Simulation summary

amorphous In-Ga-Zn-O (In:Ga:Zn = 1:4:1), O atom (bonded to 2 In and 1 Ga; 3.24 Å from the defect) at an O vacancy holding one H (charge -1; as H on metal; the missing O was bonded to 1 In and 2 Ga; nearest metals Ga at 1.5 Å, In at 1.6 Å, Ga at 2.3 Å, Ga at 3.3 Å and Zn at 3.6 Å) / LAK on r²SCAN geometries (remark: such values missed their lab check; a learned potential made the glass; metals trap two of the electrons, and in HSE06 such forms are almost never as stable as charge +1) / ¹⁷O quadrupolar coupling constant C_Q: 5.12 MHz
cyclo[C(CH2CH3)(SiH3)CHCHCHCH]* → EtCp* + SiH3* on Ni/Si-terminated NiSi(111) / RPBE//rev-vdW-DF2 (remark: a much lower path may exist; only an estimate, as no saddle converged) / forward activation barrier from the adsorbed reactant: 0.80 eV / TS energy vs. gas-phase reactant: 0.67 eV
gas-phase dissociation BH(NMe3) → BH + NMe3 / r²SCAN-D4//ωB97X-D3(BJ) (remark: not checked against measurements; a ground state's spin is unsure) / bond dissociation energy at 0 K: 1.27 eV
CH3C(CH2)NC(CH3)NCCH2 adsorbate on Ni-terminated δ-Ni2Si(100) (lattice axes b < a < c) / detailed balance with unit sticking on optB88-vdW//rev-vdW-DF2 (remark: the same calculation in rev-vdW-DF2 missed its lab check on binding energies) / log10 of the thermal desorption rate constant k_des in s⁻¹ at 200 °C: -14.4 / log10 of the thermal desorption rate constant k_des in s⁻¹ at 300 °C: -8.1 / log10 of the thermal desorption rate constant k_des in s⁻¹ at 400 °C: -3.7
dissociation step Al(CH3)(a) → Al(a) + CH3(a) on ruthenium (10-15) / optB88-vdW//rev-vdW-DF2 (remark: the same calculation in rev-vdW-DF2 missed its lab check) / forward activation barrier from the adsorbed reactant: 0.20 eV
Al(C2H5)2F(ads) → Al(C2H5)2(ads) + F(ads) on IrAl(110) with mixed Al/Ir termination / RPBE//rev-vdW-DF2 (remark: this method puts whole depositions too far uphill) / reaction energy for separately adsorbed reactants and products: 0.78 eV
bare Si(100), with buckled dimers (p(2×2)), O atom (in C6H15O3Si; bonded to C and Si; one of 2 alike) of reacted Si(OEt)4 (split into C6H15O3Si (on Si) and C2H5O (on Si)), coverage 0.85 per nm² / HSE06 ΔSCF on r²SCAN+rVV10 geometries (remark: not checked against measurements; other products may be lower) / O 1s binding energy shift vs. O bound to C and Si in gaseous Si(OEt)4: 0.25 eV
interstitial H in amorphous In-Ga-Zn oxide (In:Ga:Zn = 1:2:1), charge -1, with H bonded to Ga at 1.56 Å, and 2.59 Å from the nearest O / r²SCAN (remark: a learned potential made the glass; this method's wavenumbers just missed their lab check) / highest H vibrational frequency in the harmonic approximation: 1914 1/cm / Bader atomic charge of H: -0.42 e
non-crystalline InGaZnO4 formed by cooling at 3 kelvin per picosecond, Zn atom (bonded to 4 O; 3.10 Å from the defect) at interstitial H (charge +1; as a hydroxyl; nearest metals Zn at 2.5 Å, In at 2.6 Å, Ga at 2.9 Å, Zn at 2.9 Å and Zn at 3.1 Å) / HSE06 on r²SCAN geometries (remark: such values missed their lab check; a learned potential made the glass; includes a lasting rearrangement of the glass) / ⁶⁷Zn quadrupolar coupling constant C_Q: 33.8 MHz
beta-TiCl3 / rev-vdW-DF2 (remark: not checked against measurements; has imaginary modes; open d shells are described poorly without a U) / ΔH_f(298 K) from Ti(s) and Cl2(g, 1 bar), harmonic approximation: -1.785 eV per atom
Sn on W's site beside a vacancy of Se in free-standing monolayer 2H-WSe2 / HSE06 (remark: such values missed their lab check) / (-2/-1) defect level above the top of the valence band: 1.95 eV / (-2/-1) defect level below the bottom of the conduction band: 0.13 eV / Fermi-level position of the -1/-2 charge-state transition, with the vacuum level as zero: -3.53 eV
gas-phase reaction Si(iPr)4 → Si(iPr)3 + iPr / a collision-limit estimate on PBE0-D3(BJ) (remark: not checked against measurements) / log10 of the upper-bound first-order rate constant (s⁻¹) in the high-pressure limit at 200 °C: -13.8 / log10 of the upper-bound first-order rate constant (s⁻¹) in the high-pressure limit at 300 °C: -7.7 / log10 of the upper-bound first-order rate constant (s⁻¹) in the high-pressure limit at 400 °C: -3.3
Si dangling bond with three Si back-bonds near the SiO2/Si0.75Ge0.25(001) interface, the Si0.75Ge0.25 strained to Si, 0.8 Å into the Si0.75Ge0.25 from interface 2, total charge 0, reaction: Si-H + H2O → Si-OH + H2 / r²SCAN + transition-state theory with a kT/h prefactor (remark: one path at one site in one model; not checked against measurements) / log10(k_f/s⁻¹) with zero-point energy correction at 125 °C: -0.7 / log10(k_f/s⁻¹) with zero-point energy correction at 400 °C: 5.1 / log10 k_r (s⁻¹, ZPE-corrected, T = 125 °C): -4.6 / log10 k_r (s⁻¹, ZPE-corrected, T = 400 °C): 2.8
reaction MoCp(CO)2(NO)* → MoCp(CO)(NO)* + CO* on Mo(110) precovered with 11.4 O per nm², slab area 1.75 × 10⁻¹⁴ cm² per cell / r²SCAN+rVV10//rev-vdW-DF2 (remark: the same calculation in rev-vdW-DF2 missed its lab check on clean surfaces' barriers; the layer has a lower arrangement that the search missed; the barrier may be too high, as the path starts above the reactants' lowest state; the layer rearranges into a higher form than its reference, and a lower one may exist) / TS energy vs. gas-phase reactant: -2.46 eV
Si-Si cleavage reaction between F⁻(aq) and the SiH(SiH3)(OH)-SiH3 cluster model of silicon, 3 additional explicit water molecules, 1 M etchant, associative mechanism / LC-ωPBE-D3(BJ)/SMD//B3LYP-D4 (remark: this method missed its lab check; no saddle was found, so a constrained structure stands in for it) / G_rel of the second TS (Si–Si bond rupture, 25 °C, zero at the isolated reactants): 80.7 kJ/mol
amorphous Ta2O5 with 4.7 OH groups per square nanometer and the Mo(CO)5 adsorbate left when Mo(CO)6 reacts and CO leaves, H2 adsorbed, 1.27 nm² of surface per supercell / r²SCAN+rVV10 (remark: one patch of a glass that a learned potential made; the slab has a lower form) / Δμ per cell on adsorption (positive for positive end outward): 0.08 e Å / zero-point vibrational energy correction to E_ads: 0.06 eV / harmonic adsorption entropy at 250 °C and 1 bar: -70 J/(mol K)